DFT results

Formula, Symmetry, System, experimental value, Functional, Remark, Result
wurtzite AlSb, P63mc, "+2.25% biaxial strain in the (0001) plane, other dimensions held", "unstrained AlSb (phase not stated): band gap 1.6 eV (indirect, conduction minimum at X)", HSE06@PBE, -, computed band gap 1.34 eV
ZnSnO2, Imma, -, -, DFT-LDA, doubtful, hole mass (harmonic mean over directions) 1.025 m_e
LaBi2RuO6, R3, -, -, PET-OMat-S (machine-learned potential), -, volume 15.4 Å³/atom
AlB2-type ZrB2, P6/mmm, -, -, GGA-PBEsol, -, lowest optical phonon at the zone centre (negative if imaginary) 461.2 cm⁻¹
TaSbO5, Pm, -, -, HSE06@PBE, -, computed band gap 3.01 eV
Ru3Co, Imm2, +3% uniaxial strain along [010], -, DFT-LDA, -, density of states within about 0.2 eV of the Fermi level 1.149 states/eV per atom; mean Fermi velocity 3.739 10⁵ m/s; largest spin moment on one atom 0.000 μB
Pb4S2SeTe, Cmmm, -1% uniaxial strain along [010], -, GGA-PBEsol, -, "energy relative to the unstrained cell 1.283 meV/atom; uniaxial stress, positive in tension -1.440 GPa"
GaS, -, "2D slab, +0.5% uniaxial strain in its plane, at right angles to a shortest lattice vector", -, RPBE, -, "energy relative to the unstrained cell 0.167 meV/atom; uniaxial stress, positive in tension 0.358 N/m"
MgZn3S3Te, P3m1, "+3% uniaxial strain along [11-20], other dimensions held", -, MACE-MPA-0 (machine-learned potential), -, "energy relative to the unstrained cell 5.156 meV/atom; uniaxial stress, positive in tension 2.324 GPa"
w-AlN, -, +1.2% uniaxial strain along [0001], -, GGA-PBEsol, -, "energy relative to the unstrained cell 1.445 meV/atom; uniaxial stress, positive in tension 3.834 GPa"
In2GaAlO6, P-6m2, -4.5% biaxial strain in the (0001) plane, -, HSE06@PBE, -, computed band gap 3.54 eV
NaBaCePO6, F-43m, -, -, GGA-PBEsol, -, computed smallest direct gap 1.389 eV